Simulation summary

MACE-MPA-0 (machine-learned potential) run on B4 Cr1 Mo1 in Immm, no. 71 finished: volume = 8.4 Å³ per atom
PET-OMAD-S (machine-learned potential) run on fcc LaH3, (1 1 0)-oriented surface, 11.8 Å film finished: specific surface energy = -0.45 J/m2
PBEsol+D3 run on Al1 B2 N3 in I-4m2, no. 119, (1 0 0)-oriented surface, 5.4 Å film finished: ionization potential = 5.72 eV
PBEsol run on C1 Hf2 N2 Zr1 in I4/mmm, no. 139, (0 0 1)-oriented surface, 6.9 Å film finished: electronic density of states near the Fermi level (within about 0.2 eV) = 0.251 states/eV per atom
MACE-MPA-0 (machine-learned potential) run on O2 Pb4 Se1 Te1 in P2/m, no. 10 finished: frequency of the highest optical mode at Γ in the computed cell = 209.6 cm^-1
HSE06@PBE run on BaSnS2 in P21/c, (010) surface, 6.2 Å film finished: ionization potential = 4.38 eV
r2SCAN run on Mg4CdZnO6 in P2/m, neutral Mg vacancy (site 2 of 2), 24-atom cell finished: mean outward NN displacement Δr around the defect = 0.169 angstrom, maximum atomic displacement in the host lattice = 0.255 angstrom
PBEsol run on rock salt HfC in Fm-3m, no. 225, (0 0 1)-oriented surface, 16.1 Å film finished: average nearest-neighbor distance ⟨d_NN⟩ = 2.271 angstrom, slab thickness between the outermost nuclei = 13.88 angstrom, shortest interatomic distance = 2.211 angstrom
PBEsol run on Al1 Co1 Fe2 in P4/mmm, no. 123, (1 1 0)-oriented surface, 3.8 Å film finished: specific surface energy = 2.27 J/m2
PBE run on Li1 Sb1 Te2 in P-3m1, no. 164, (11-20)-oriented surface, 4.3 Å film finished: calculated lowest direct band-gap energy E_dir = 1.322 eV
LDA run on CdNiO2 in P3m1, (11-20) surface, 8.1 Å film finished: net magnetization = 0.49 μB/atom
PBE+D3(BJ) run on Ga2TeSe in R3m, sheet, 1 layer (remark: doubtful) finished: electron affinity = 3.82 eV
LDA run on O1 Sn1, two-dimensional crystal finished: electron affinity = 2.75 eV
RPBE run on O6 Pb1 Ru2 Sr1 in I-42m, no. 121 finished: calculated electronic band gap = 0.00 eV
MACE-MPA-0 (machine-learned potential) run on As1 Li9 Sb2 in Cmcm, no. 63 finished: E_form = -0.64 eV per atom
PBE run on In1 Li1 Mg1 Ni1 in I-4m2, no. 119 finished: mass density = 5.322 g cm⁻³, average nearest-neighbor distance ⟨d_NN⟩ = 2.748 angstrom, mean bond length at the Ni site for 8-fold coordination = 2.748 angstrom, mean bond length at the Li site for 8-fold coordination = 2.748 angstrom
r2SCAN+rVV10 run on Mn1 P1, (001)-cut slab, about 9 Å thick, with As for the outermost P (remark: doubtful: the cells may be in different spin or electronic states, so their differences needn't come from the stated change) finished: net magnetization = 0.99 μB/atom
PBE run on Ba2 Te3 in I4_1md, no. 109, (1 1 0)-oriented surface, 7.0 Å film finished: average nearest-neighbor distance ⟨d_NN⟩ = 3.158 angstrom, slab thickness between the outermost nuclei = 5.899 angstrom, shortest interatomic distance = 2.789 angstrom
r2SCAN run on Hf2 Pd1 in I4/mmm, no. 139, (1 1 0)-oriented surface, 9.2 Å film finished: vacuum work function = 3.98 eV
revPBE run on Ca2MgNi3H9 in P-3m1 finished: calculated electronic band gap = 0.00 eV
PBE+D3(BJ) run on Bi2 Sb2 Se3 Te3 in P-1, no. 2, Te_Bi (q = 0) center, 30-atom cell finished: mean outward NN displacement Δr around the defect = -0.022 angstrom, maximum atomic displacement in the host lattice = 0.196 angstrom
r2SCAN run on Si1 Ti1 in Cmmm, no. 65, V_Si (q = 0) center, 32-atom cell, Ti-rich finished: formation energy E_f = 0.88 eV
PBEsol run on Al1 As2 Ga2 Sb1 in Cm, no. 8 finished: volume = 24.7 Å³ per atom
PBEsol+U run on NaCuO2 in C2/m, (100) surface, 11.5 Å film (remark: doubtful: it includes the strain energy of another functional's geometry) finished: specific surface energy = 0.28 J/m2